DFT results

An H atom (neighbours In at 1.79 Å (which has 4 O), In at 2.14 Å (5 O); nearest O at 2.62 and 2.77 Å) at an O vacancy holding two H (charge +1; as two H on metals; the missing O was bonded to 2 In and 2 Zn; nearest metals In at 2.0 Å, In at 2.2 Å, Zn at 2.2 Å, Zn at 2.3 Å and Ga at 3.4 Å) in InGaZnO4 (amorphous, low density, 5.24 g/cm³) was studied in r2SCAN (remark: a learned potential made the glass; this form is never the stable one in HSE06), where its isotropic part of the ¹H hyperfine tensor equals 2 MHz, its smallest-magnitude principal value of the ¹H hyperfine tensor equals 0.2 MHz, its ¹H HFCC (intermediate-magnitude principal component) equals 0.9 MHz and its ¹H hyperfine coupling tensor principal component (largest in magnitude) equals 4.8 MHz.